Calculated properties

At the r2SCAN+U level, inverse spinel nickel ferrite (space group Imma, no. 74) shows a shear modulus of 76 GPa and a Young's modulus of 202 GPa. When NiFe2O4 (Fd-3m) is measured, the Young's modulus is 180 GPa. When NiFe2O4 (trevorite, Fd-3m) is measured, the shear modulus is 71.3 GPa (ultrasonic). At the r2SCAN+rVV10 level, YKTe2 (space group R-3m, no. 166) shows a shear modulus of 20 GPa and a Young's modulus of 51 GPa.